Within B3LYP-D4/C-PCM, the second transition state of Si-Ge bond rupture in the wet etching of SiGe by aqueous OH⁻ (cluster model Si(GeH3)(OH)F-GeH3) (3 further explicit waters, etchant at 1 mol/L, associative path; at this point: Si-Ge breaks) is found to have a silicon–germanium separation along the bond to the leaving group of 3.170 Å and a magnitude of the imaginary vibrational frequency of 51 cm^-1.
the second intermediate in the aqueous cleavage of the Si-Ge bond of SiH2(GeH3)-GeH3 (a cluster model of SiGe) by F⁻ with NH4⁺ (3 further explicit waters, etchant at 1 mol/L, its parts already together, associative path; at this point: with the bond broken and a new group on the center) was studied in B3LYP-D4/C-PCM, where its silicon–germanium separation along the bond to the leaving group equals 3.568 Å, its length of the new Si-F bond equals 1.679 Å and its ∠(new ligand–central atom–leaving group) equals 162 °.